Calculated properties

Compound	Space group	Functional	Result
C7H5Cl2O2Re	P21/m	r²SCAN+rVV10	m_e* along b 1.8 m_0; electron effective mass at 7° from the c axis 1.9 m_0; electron mass in a direction 7° away from the perpendicular to the b–c plane 2.4 m_0
SrCaCuO3	Imm2	r²SCAN	magnetic moment per atom 0.00 μ_B/atom
La6Ge2Si	Immm	r²SCAN	lightness (L*) 79; CIELAB red-green coordinate a* 3; b* 3; chroma C* 4
MgMnFeO4	P4122	HSE06	calculated energy gap 2.17 eV
La4Rh	Pm	r²SCAN	electron occupation of the 5d subshell per lanthanum atom 2.2; mean energy of the filled lanthanum 5d states measured from the Fermi level -1.26 eV; electron occupation of the 4f subshell per lanthanum atom 0.1; mean energy of the filled lanthanum 4f states measured from the Fermi level -1.37 eV; electron occupation of the 4d subshell per rhodium atom 8.3; mean energy of the filled rhodium 4d states measured from the Fermi level -2.73 eV
LaScAu2	P4/mmm	r²SCAN	electron occupation of the 5d subshell per gold atom 9.6; mean energy of the filled gold 5d states measured from the Fermi level -5.01 eV
Nb4GaSiC2	P-6m2	r²SCAN	Nb-4d N(E_F) per eV per Nb atom 0.49; Ga-4s N(E_F) per eV per Ga atom 0.007; Ga-4p N(E_F) per eV per Ga atom 0.10; Si-3p N(E_F) per eV per Si atom 0.27; C-2p N(E_F) per eV per C atom 0.061
C12H14CuN4O4	Fdd2	r²SCAN+rVV10	EFG tensor eigenvalue V_zz for Cu -3.50 ×10²¹ V/m²; asymmetry parameter of the electric field gradient at Cu 0.97; Cu quadrupolar coupling constant C_Q (absolute value) 18.6 MHz; highest nuclear quadrupole resonance frequency of copper 10.7 MHz